DFT results

## Cu [Fm-3m], I at a vacancy trap site, vacancies in thermal equilibrium, I2 partial pressure of 1 bar, neglecting compound formation
PBEsol on rescaled r2SCAN geometries results
remark: not checked against measurements
log10 of the iodine solubility (atoms per host atom) at 100 °C: -38.7
log10 of the iodine solubility (atoms per host atom) at 400 °C: -23.5
log10 of the iodine solubility (atoms per host atom) at 800 °C: -16.4

## Ir [Fm-3m], I trapped at a vacancy, vacancies in equilibrium, under 1 bar of I2, if no compound forms
r2SCAN+rVV10 on rescaled r2SCAN geometries results
remark: not checked against measurements
log10 of the iodine solubility (atoms per host atom) at 100 °C: -67.2
log10 of the iodine solubility (atoms per host atom) at 400 °C: -39.2
log10 of the iodine solubility (atoms per host atom) at 800 °C: -26.1